Simulation summary

crystal; case; functional; remark; result
a free-standing (100) film of 6 cation layers cut from non-polar orthorhombic (Pbcn) HfO2; indexed on a 4.9 × 5.7 × 5.2 Å cell, in-plane lattice relaxed, with areas as cut, bare; HSE06 on r2SCAN+rVV10 geometries; "not checked against measurements; the k-mesh can miss a band edge"; "VBM depth below the mean vacuum level of the two faces 8.61 eV; Eea averaged over the two sides 2.81 eV; calculated band-gap energy (counting any surface states) 5.80 eV"
cubic-derived (Fm-3m) ZrO2 (110) film with 3 layers of metal ions and vacuum on both sides; adsorbate-free, no symmetry breaking allowed; HSE06 on r2SCAN+rVV10 geometries; "this method missed its lab check; keeps its phase only while its symmetry is held; the k-mesh can miss a band edge"; IE from the bulk valence band edge (two-face mean) 6.25 eV